First-principles data

crystal & case & functional & remark & result \\
\hline
surface reaction CH$_3$NCO_ads → CH$_3$N_ads + CO_ads over Ru(10$\bar{1}$1) & - & optB88-vdW//rev-vdW-DF2 & the same calculation in rev-vdW-DF2 missed its lab check & activation energy from the adsorbed reactant 0.43 eV; E$_a$,app (from the gas-phase reactant) -1.72 eV \\
elementary step Al(N(CH$_3$)$_2$)Br* → N(CH$_3$)$_2$* + AlBr* on Al$_3$Ti(110) (Al termination) & - & rev-vdW-DF2 & this method missed its lab check & activation energy from the adsorbed reactant 0.99 eV \\
cyclo[CH(SiCl$_2$)CHCHCHCH]* → cyclo[CH(SiCl)CHCHCHCH]* + Cl* on CsCl-type RuSi(110) with mixed Ru/Si termination & - & RPBE//rev-vdW-DF2 & - & activation energy from the adsorbed reactant 0.69 eV \\
reaction Ir(cyclo[CCH2CH2CHCHCH2CH2CH])* → Ir* + cyclo[CCH2CH2CHCHCH2CH2CH]* on Ir(111) precovered with 3.9 C per nm² & slab area 1.03 × 10⁻¹⁴ cm² per cell & rev-vdW-DF2 & this method missed its lab check on clean surfaces' barriers; the layer rearranges into a higher form than its reference, and a lower one may exist; the search may have missed a lower arrangement of the layer; a lower path may have been missed; DFT didn't follow the whole path & activation energy from the adsorbed reactant 2.23 eV; reverse barrier referenced to the products adsorbed separately 0.70 eV \\
reaction Al(CH3CH(CH2)CH3)(iPr-amd)* → Al(iPr-amd)* + CH3CH(CH2)CH3* on Al/Ni-terminated NiAl(110) & iPr-amd: N,N'-diisopropylacetamidinate & RPBE//rev-vdW-DF2 & - & activation energy from the adsorbed reactant 0.52 eV \\
reaction TiCp(NH)* → Ti(Cp)* + NH* on N/Ti-terminated TiN(100) & - & r²SCAN+rVV10//rev-vdW-DF2 & the same calculation in rev-vdW-DF2 missed its lab check; the saddle has no imaginary mode on a rigid slab & activation energy from the adsorbed reactant 2.50 eV \\
Al(N(CH$_3$)$_2$)* → Al* + N(CH$_3$)$_2$* on Al/Rh-terminated RhAl(110) & - & r²SCAN+rVV10//rev-vdW-DF2 & the same calculation in rev-vdW-DF2 missed its lab check & activation energy from the adsorbed reactant 1.26 eV \\
loss of one H atom from adsorbed HCHO to the surface, forming HCO* and H*, on Si-terminated NbSi$_2$(10$\bar{1}$2) & - & RPBE//rev-vdW-DF2 & the surface itself rearranges & activation energy from the adsorbed reactant 1.13 eV; E$_a$,app (from the gas-phase reactant) 0.03 eV \\
CH$_3$C* → CH$_2$C* + H* on the Mo/Si-terminated (110) surface of tetragonal MoSi$_2$ & - & rev-vdW-DF2 & this method missed its lab check & activation energy from the adsorbed reactant 0.55 eV \\
dissociation of adsorbed SiF$_2$I into adsorbed SiF$_2$ and an adsorbed I atom on Ni-terminated δ-Ni$_2$Si(100) (axes b < a < c) & - & RPBE//rev-vdW-DF2 & a bond is so stretched that an adsorbate may be little more than its pieces & activation energy from the adsorbed reactant 0.21 eV \\
the reaction MoBr4* → MoBr3* + Br* on Mo(110) & - & r²SCAN+rVV10//rev-vdW-DF2 & the same calculation in rev-vdW-DF2 missed its lab check; the path may rise further; it probably has a faster way to split; only an estimate, as no saddle converged; a reactant or product has no intact minimum; further bonds break past the saddle & activation energy from the adsorbed reactant 0.00 eV; E$_a$,app (from the gas-phase reactant) -6.63 eV \\
the reaction Al(N(CH3)2)I* → Al(N(CH3)2)* + I* on Al/Sc-terminated Al3Sc(111) & - & optB88-vdW//rev-vdW-DF2 & the same calculation in rev-vdW-DF2 missed its lab check & activation energy from the adsorbed reactant 0.32 eV \\
reaction SiH3SiH2SiH2* → SiH3SiH2* + SiH2* on Si/Ti-terminated C54-TiSi2(131) (axes a < b < c) & - & optB88-vdW//rev-vdW-DF2 & the same calculation in rev-vdW-DF2 missed its lab check; a bond is so stretched that an adsorbate may be little more than its pieces; the barrier may be too low, as DFT didn't follow the whole path & activation energy from the adsorbed reactant 0.59 eV \\
dissociation of adsorbed CH$_2$ into adsorbed CH and H on the Co/Si-terminated CoSi(100) surface & - & r²SCAN+rVV10//rev-vdW-DF2 & the same calculation in rev-vdW-DF2 missed its lab check; the slab's lower magnetic state isn't used & activation energy from the adsorbed reactant 0.60 eV \\
loss of one H atom from adsorbed CH$_3$CH$_2$CHC to the surface, forming CH$_3$CHCHC* and H*, on Si-terminated Mo$_3$Si(110) & - & rev-vdW-DF2 & this method missed its lab check & activation energy from the adsorbed reactant 1.01 eV \\
loss of one Cl atom from adsorbed Si$_2$Cl$_6$ to the surface, forming SiCl$_2$SiCl$_3$* and Cl*, on Si-terminated NiSi$_2$(111) & - & r²SCAN+rVV10//rev-vdW-DF2 & the same calculation in rev-vdW-DF2 missed its lab check & activation energy from the adsorbed reactant 0.80 eV; E$_a$,app (from the gas-phase reactant) 0.29 eV \\
the reaction Rh(C2H4)(PF3)2* → Rh(PF3)2* + C2H4* on Rh(111) & - & RPBE//rev-vdW-DF2 & - & activation energy from the adsorbed reactant 0.28 eV \\
dissociation of adsorbed AlH(CH$_3$)$_2$F into adsorbed AlH(CH$_3$)$_2$ and F on the Al/Ir-terminated IrAl(110) surface & - & optB88-vdW//rev-vdW-DF2 & the same calculation in rev-vdW-DF2 missed its lab check; a bond is so stretched that an adsorbate may be little more than its pieces & activation energy from the adsorbed reactant 1.02 eV \\
decomposition of adsorbed Ta(NH$_2$)F$_2$ to adsorbed Ta(NH$_2$)F and adsorbed F on the nitrogen-terminated (10$\bar{1}$1) face of ε-TaN & - & r²SCAN+rVV10//rev-vdW-DF2 & the same calculation in rev-vdW-DF2 missed its lab check & activation energy from the adsorbed reactant 0.47 eV \\
surface reaction SiI$_3$CH$_3$_ads → CH$_3$_ads + SiI$_3$_ads over Cu(111) & - & rev-vdW-DF2 & this method missed its lab check; the path may rise further; only an estimate, as no saddle converged; further bonds break past the saddle & activation energy from the adsorbed reactant 0.04 eV; E$_a$,app (from the gas-phase reactant) -0.82 eV \\
the reaction SiCl2I* → SiCl2* + I* on Si-terminated IrSi(011) (axes b < a < c) & - & optB88-vdW//rev-vdW-DF2 & the same calculation in rev-vdW-DF2 missed its lab check & activation energy from the adsorbed reactant 0.24 eV \\
decomposition of adsorbed cyclo[C(CH$_2$)CHCHCHCH] to adsorbed cyclo[C(CH$_2$)CCHCHCH] and adsorbed H on Si-terminated PtSi(011) (cell axes b < a < c) & - & r²SCAN+rVV10//rev-vdW-DF2 & the same calculation in rev-vdW-DF2 missed its lab check; only an estimate, as no saddle converged & activation energy from the adsorbed reactant 1.71 eV; E$_a$,app (from the gas-phase reactant) -1.58 eV \\
CH$_2$C(C)C* → CHC(C)C* + H* on Ni(111) & - & r²SCAN+rVV10//rev-vdW-DF2 & the same calculation in rev-vdW-DF2 missed its lab check & activation energy from the adsorbed reactant 0.97 eV \\
the reaction cyclo[CH(SiI3)CHCHCHCH]* → cyclo[CH(SiI2)CHCHCHCH]* + I* on Ni/Si-terminated NiSi(111) & - & rev-vdW-DF2 & this method missed its lab check & activation energy from the adsorbed reactant 0.34 eV; E$_a$,app (from the gas-phase reactant) -1.79 eV \\
dissociation of adsorbed CHCCHCCH into adsorbed CHCCHCC and H on the Al/Co-terminated CoAl(110) surface & - & rev-vdW-DF2 & this method missed its lab check & activation energy from the adsorbed reactant 0.84 eV \\
CF$_2$C(O)CC(CF$_3$)O(ads) → CF$_3$C(O)CC(CF)O(ads) + F(ads) on Al-terminated θ-phase CuAl$_2$(001) & - & rev-vdW-DF2 & this method missed its lab check; the surface itself rearranges & activation energy from the adsorbed reactant 0.33 eV \\
the reaction BC* → B* + C* on Al-terminated γ-TiAl(110) & - & r²SCAN+rVV10//rev-vdW-DF2 & the same calculation in rev-vdW-DF2 missed its lab check; the slab's lower magnetic state isn't used & activation energy from the adsorbed reactant 1.27 eV \\
surface reaction CHCO_ads → CH_ads + CO_ads over W(110) & - & RPBE//rev-vdW-DF2 & - & activation energy from the adsorbed reactant 0.82 eV \\
fragmentation of surface-bound SiHCH$_3$ into CH$_3$ and SiH adsorbates on ZrSi$_2$(021) (Si as the terminating layer, unit cell edges c < a < b) & - & optB88-vdW//rev-vdW-DF2 & the same calculation in rev-vdW-DF2 missed its lab check & activation energy from the adsorbed reactant 1.49 eV \\
SiF$_2$N(CH$_3$)$_2$(ads) → N(CH$_3$)$_2$(ads) + SiF$_2$(ads) on CoSi$_2$(111) with Si termination & - & r²SCAN+rVV10//rev-vdW-DF2 & the same calculation in rev-vdW-DF2 missed its lab check & activation energy from the adsorbed reactant 0.98 eV \\
the reaction CH3NCH2* → CH3NCH* + H* on Si-terminated MnP-type RhSi(011) (axes b < a < c) & - & optB88-vdW//rev-vdW-DF2 & the same calculation in rev-vdW-DF2 missed its lab check & activation energy from the adsorbed reactant 0.70 eV; E$_a$,app (from the gas-phase reactant) -0.80 eV \\